According to r2SCAN+rVV10, a vacuum-separated HfO₂ (111) slab containing 8 cation planes and constructed from the non-centrosymmetric orthorhombic structure (space group Pca2_1) (polar c axis, optimized in-plane lattice constants, as-cut surface areas used, unpassivated) (remark: this method missed its lab check) has a cation interlayer relaxation Δd_1,2 vs. bulk (counted from the P+ surface) of 0.8 %, a cation interlayer relaxation Δd_2,3 vs. bulk (counted from the P+ surface) of 1.2 %, a cation interlayer relaxation Δd_3,4 vs. bulk (counted from the P+ surface) of 1.3 %, a cation interlayer relaxation Δd_4,5 vs. bulk (counted from the P+ surface) of 1.3 %, a cation interlayer relaxation Δd_5,6 vs. bulk (counted from the P+ surface) of 1.2 % and a cation interlayer relaxation Δd_6,7 vs. bulk (counted from the P+ surface) of 1.3 %.
At the r2SCAN+rVV10 level, a vacuum-separated Hf₀.₅Zr₀.₅O₂ (001) slab containing 2 cation planes and constructed from the non-centrosymmetric orthorhombic structure (space group Pca2_1) (unpassivated surfaces, lateral cell optimized, polar direction c, Hf and Zr ordered in alternate layers, areas and face polarities refer to the film as cut) (remark: this method missed its lab check; the film left that phase as it relaxed, and what it became depends on the search) shows a cation interlayer relaxation Δd_1,2 vs. bulk (counted from the P+ surface) of -5.1 %.
According to r2SCAN+rVV10, a vacuum-separated ZrO₂ (110) slab containing 8 cation planes and constructed from the non-centrosymmetric orthorhombic structure (space group Pca2_1) (polar axis: c, substitution: 3 O → 2 N, substitutions per face per cell: 1, cell area: 37 Å²) (remark: not checked against measurements) has a percentage change from bulk in the separation of cation layers 1 and 2 (labelled from the surface inwards, mean of upper and lower faces) of -15.4 %, a percentage change from bulk in the separation of cation layers 2 and 3 (labelled from the surface inwards, mean of upper and lower faces) of 2.6 %, a percentage change from bulk in the separation of cation layers 3 and 4 (labelled from the surface inwards, mean of upper and lower faces) of 0.8 % and a percentage change from bulk in the separation of cation layers 4 and 5 (labelled from the surface inwards, mean of upper and lower faces) of 0.0 %.